Calculated properties

Ni1 Rh3 [P-6m2, No. 187] by PBEsol (remark: not the ground state; doubtful) => density of electronic states g(E) within roughly 0.2 eV on either side of the Fermi level 1.831 states/eV per atom, mean Fermi speed 2.797 10⁵ m/s, GH 105.7 GPa, polycrystalline Young's modulus (Hill) 281.2 GPa, elastic tensor component C11 446.8 GPa, elastic tensor component C12 187.8 GPa
rock-salt TiC [Fm-3m, No. 225], +0.75% uniaxial strain along [001] by HSE06 => density of electronic states g(E) within roughly 0.2 eV on either side of the Fermi level 0.096 states/eV per atom, energy relative to the unstrained structure 0.820 meV atom⁻¹, longitudinal stress in uniaxial tension (+) or compression (−) 3.567 GPa
Fe5 W3 [P4/mmm, No. 123], at 3 GPa by LDA (VWN) => density of electronic states g(E) within roughly 0.2 eV on either side of the Fermi level 0.880 states/eV per atom, spin polarization near EF 2.93 %, highest spin moment of any atom 1.967 μB
Bi1 Ca1 Cd1 [I4/mmm, No. 139] by HSE06 => density of electronic states g(E) within roughly 0.2 eV on either side of the Fermi level 0.198 states/eV per atom, GH 16.72 GPa, polycrystalline Young's modulus (Hill) 44.18 GPa, elastic tensor component C11 78.57 GPa, elastic tensor component C12 34.90 GPa, elastic tensor component C13 17.13 GPa
In4BiSb2Se [I-42m], +2% biaxial strain in the (100) plane, other dimensions held by PBEsol => density of electronic states g(E) within roughly 0.2 eV on either side of the Fermi level 0.266 states/eV per atom, energy relative to the unstrained structure 6.904 meV atom⁻¹, avg. in-plane stress (+ = tension) 1.500 GPa
CsCl-type CoSi [Pm-3m], -1.5% biaxial strain in the (001) plane by WC => density of electronic states g(E) within roughly 0.2 eV on either side of the Fermi level 0.783 states/eV per atom, mean Fermi speed 2.911 10⁵ m/s, spin polarization near EF -46.19 %, highest spin moment of any atom 0.481 μB
Ga1 La1 Zn1 [C2/m, No. 12] by LDA => density of electronic states g(E) within roughly 0.2 eV on either side of the Fermi level 0.532 states/eV per atom
Ni1 Ta1 [P4/mmm, No. 123], on the lattice of TaPt by HSE06 => density of electronic states g(E) within roughly 0.2 eV on either side of the Fermi level 0.709 states/eV per atom, spin polarization near EF 0.40 %, highest spin moment of any atom 0.670 μB
Ga1 Nb2 [I4/mmm, No. 139] by LDA => density of electronic states g(E) within roughly 0.2 eV on either side of the Fermi level 1.000 states/eV per atom, mean Fermi speed 2.844 10⁵ m/s
beta-Sn [I41/amd], -0.8% biaxial strain in the (100) plane by r²SCAN => density of electronic states g(E) within roughly 0.2 eV on either side of the Fermi level 0.440 states/eV per atom, mean Fermi speed 13.33 10⁵ m/s, energy relative to the unstrained structure 0.836 meV atom⁻¹, avg. in-plane stress (+ = tension) -0.640 GPa
CdI2-type ZrTe2, +4.5% uniaxial strain along [1-100] by r2SCAN+D3(BJ) => density of electronic states g(E) within roughly 0.2 eV on either side of the Fermi level 0.186 states/eV per atom, mean Fermi speed 3.488 10⁵ m/s, energy relative to the unstrained structure 12.75 meV atom⁻¹, longitudinal stress in uniaxial tension (+) or compression (−) 2.982 GPa
Al1 Ga3 P2 Sb2 [P3m1, No. 156] by PBEsol => density of electronic states g(E) within roughly 0.2 eV on either side of the Fermi level 0.070 states/eV per atom, GH 35.05 GPa, polycrystalline Young's modulus (Hill) 89.01 GPa, elastic tensor component C11 113.0 GPa, elastic tensor component C12 44.67 GPa, elastic tensor component C13 31.17 GPa
B1 Nb1 Ru3 [Pm-3m, No. 221] by PBEsol => density of electronic states g(E) within roughly 0.2 eV on either side of the Fermi level 0.299 states/eV per atom, GH 183.0 GPa, polycrystalline Young's modulus (Hill) 453.1 GPa, elastic tensor component C11 606.6 GPa, elastic tensor component C12 129.1 GPa, elastic tensor component C44 153.0 GPa
Fr2CuBr5 [P4/mmm] by MVS => density of electronic states g(E) within roughly 0.2 eV on either side of the Fermi level 0.632 states/eV per atom
Au1 Ba1 Ge3 [I4mm, No. 107] by vdW-DF-C09 => density of electronic states g(E) within roughly 0.2 eV on either side of the Fermi level 0.252 states/eV per atom
Ge1 Sn9 [R3m, No. 160], -1.5% biaxial strain in the (0001) plane by SCAN => density of electronic states g(E) within roughly 0.2 eV on either side of the Fermi level 0.079 states/eV per atom
Cu1 Hf1 In1 Pd1 [F-43m, No. 216] by WC => density of electronic states g(E) within roughly 0.2 eV on either side of the Fermi level 0.383 states/eV per atom, mean Fermi speed 5.141 10⁵ m/s
Ba2Zn4Bi3P [C222] by r²SCAN (remark: doubtful) => density of electronic states g(E) within roughly 0.2 eV on either side of the Fermi level 0.233 states/eV per atom
Mg2 Si1 Sn1 Sr1 [I4mm, No. 107] by HSE06 (remark: doubtful) => density of electronic states g(E) within roughly 0.2 eV on either side of the Fermi level 0.223 states/eV per atom
PdAu4Sn [C2/m], +2.25% biaxial strain in the (010) plane by BEEF-vdW => density of electronic states g(E) within roughly 0.2 eV on either side of the Fermi level 0.365 states/eV per atom
Ag7 Ir1 [Fm-3m, No. 225] by optB86b-vdW => density of electronic states g(E) within roughly 0.2 eV on either side of the Fermi level 0.401 states/eV per atom
PdSi2 [Pnnm] by LDA => density of electronic states g(E) within roughly 0.2 eV on either side of the Fermi level 0.316 states/eV per atom
Co1 Ga1 Ni2 [P4/mmm, No. 123] by LAK => density of electronic states g(E) within roughly 0.2 eV on either side of the Fermi level 0.562 states/eV per atom, mean Fermi speed 3.322 10⁵ m/s, spin polarization near EF -37.66 %, highest spin moment of any atom 1.893 μB
Al3 Ni1 Ru2 [P-3m1, No. 164], +4.5% biaxial strain in the (0001) plane by vdW-DF3-opt2 => density of electronic states g(E) within roughly 0.2 eV on either side of the Fermi level 0.257 states/eV per atom, energy relative to the unstrained structure 60.21 meV atom⁻¹, avg. in-plane stress (+ = tension) 15.46 GPa
Ni2 Si2 Ta1 [I4/mmm, No. 139], on the lattice of HfNi2Si2 by optB86b-vdW => density of electronic states g(E) within roughly 0.2 eV on either side of the Fermi level 0.471 states/eV per atom
Al1 Hf1 O6 Sr2 [Fm-3m, No. 225] by rMS-RPBEl => density of electronic states g(E) within roughly 0.2 eV on either side of the Fermi level 0.459 states/eV per atom
C1 N1 V4 [P-3m1, No. 164], on the lattice of Ta4CN by HSE06 => density of electronic states g(E) within roughly 0.2 eV on either side of the Fermi level 0.590 states/eV per atom
Mg1 Sr4 Zn1 [P4/mmm, No. 123] by r2SCAN+SOC => density of electronic states g(E) within roughly 0.2 eV on either side of the Fermi level 0.907 states/eV per atom
Sb2AlAs3 [P-3m1] by LDA => density of electronic states g(E) within roughly 0.2 eV on either side of the Fermi level 0.379 states/eV per atom
S2 Se1 Sn3 Te3 [R3, No. 146] by mBEEF => density of electronic states g(E) within roughly 0.2 eV on either side of the Fermi level 0.329 states/eV per atom
Al1 Zn3 [C2/m, No. 12], -1% biaxial strain in the (010) plane by HSE06 => density of electronic states g(E) within roughly 0.2 eV on either side of the Fermi level 0.254 states/eV per atom, mean Fermi speed 14.50 10⁵ m/s
Ag4 Al5 Cu1 [P4/mmm, No. 123], on the lattice of Ru4CuAl5 by MS-PBEl => density of electronic states g(E) within roughly 0.2 eV on either side of the Fermi level 0.279 states/eV per atom